| Compound | Symmetry | Case | Functional | Result |
|---|---|---|---|---|
| Y₃Zr₉Pt₉Au₃Sb₁₆ | R3m, rhombohedral | - | r2SCAN with independent particles and HSE06's gap | difference in optical absorption threshold between polarizations 0.01 eV; independent-particle electronic dielectric constant 25.03; photovoltaic efficiency limit for an absorber thickness of 30 nm 1.8 %; α(589 nm) 51.78 per μm |
| half-Heusler LuPdSb | - | temperature: 300, bands: hse06, carriers: holes, doping: 19 | strained cells' levels (r2SCAN, without spin-orbit coupling) | deformation potential constant for holes 1.9 eV |